When a sheet of H3OF in Pnma (1 layer) is calculated with SevenNet-0+D3(BJ) (machine-learned potential), the energy of cleavage is 0.19 J m⁻². We ran PBE+D3(BJ) on MgCdZn2O4 in Pm, monoclinic and found that its volume is 13.1 Å³/atom. When a (110)-oriented surface of YAgIn in I4mm, tetragonal (7.4 Å slab) is calculated with GGA-PBE, the workfunction is 3.46 eV. We ran GGA-PBEsol on a (11-20)-oriented surface of zirconium(III) nitride (ZrN) in P6_3/mmc, hexagonal (11.1 Å slab) and found that its average nearest-neighbor distance ⟨d_NN⟩ is 2.200 Å, its extent of the slab's atomic coordinates along the surface normal is 9.355 Å and its shortest interatomic distance d_min is 2.080 Å.